First-principles data

atomic N adsorbed on bare Si(111), with adatoms and rest atoms (2×2), at an adsorbate coverage of 0.65 per square nanometre | r²SCAN+rVV10 | shortest bond from adsorbate N to surface Si: 1.66 Å
N₂ adsorbed on Si-terminated NbSi₂(101̄2) precovered with 5.9 N per nm², cell cross-section 1.53 nm^2 | rev-vdW-DF2 (remark: the surface itself rearranges; the layer rearranges into a lower form than its reference) | shortest bond from adsorbate N to surface Si: 1.75 Å | shortest bond from adsorbate N to surface Nb: 2.19 Å | N-N bond length within the adsorbate: 1.40 Å